Q: What does AM05 give for substitutional tantalum on the zirconium site in ZrTi5 intermetallic (P-6m2, no. 187) (1 out of 4) (remark: doubtful: it includes the strain energy of another functional's geometry)?
A: The substitution energy is 0.27 eV.

Task: estimate the PBEsol result for substitutional fluorine on the oxygen site in 3R-copper indium oxide (1 out of 14).
Answer: substitution energy 0.29 eV

Q: What does r²SCAN give for In substituting for Zn (site 3 of 4) in MgZn2S3 (R3m) (1 in 16)?
A: The substitution energy is 1.93 eV.

Q: What does PET-OMAD-S (machine-learned potential) give for substitutional arsenic on the sulfur site in a sheet of TaSSe (1 out of 12)?
A: The substitution energy is 1.60 eV.

Task: estimate the PET-OMat-S (machine-learned potential) result for substitutional antimony on the selenium site (site 1 of 3) in Ge2SSe3 (P3m1, no. 156) (1 out of 12) (remark: doubtful: it includes the strain energy of another functional's geometry).
Answer: substitution energy 0.00 eV

Q: What does MACE-MPA-0 (machine-learned potential) give for substitutional zinc on the boron site (site 3 of 5) in GaB5P3As3 (P3m1, no. 156) (1 out of 15)?
A: The substitution energy is 1.49 eV.

Task: estimate the r²SCAN result for Te substituting for P in MoP (P3m1) (1 in 18) (remark: doubtful).
Answer: substitution energy 3.14 eV

Q: What does PBE+D3(BJ) give for In substituting for Ga (next to 4 As) in Ga3Al2P3As2 (Cm) (1 in 9) (remark: doubtful: it includes the strain energy of another functional's geometry)?
A: The substitution energy is 0.49 eV.

Task: estimate the PET-OMat-S (machine-learned potential) result for substitutional indium on the tantalum site in TaMoS3Te (P3m1, no. 156) (1 out of 4) (remark: doubtful: it includes the strain energy of another functional's geometry).
Answer: substitution energy 3.66 eV

Task: estimate the PET-OMat-S (machine-learned potential) result for substitutional tin on the antimony site in Al3As2Sb (Imm2, no. 44) (1 out of 5).
Answer: substitution energy 1.14 eV

Task: estimate the LAK result for substitutional silicon on the indium site in indium gallium selenide (InGa3Se4) (P3m1, no. 156) (1 out of 4) (remark: doubtful: it includes the strain energy of another functional's geometry).
Answer: substitution energy 2.08 eV

Q: What does PBEsol give for Al substituting for Zn (site 1 of 2) in HZn2PO5 (P-1) (1 in 8)?
A: The substitution energy is -1.07 eV.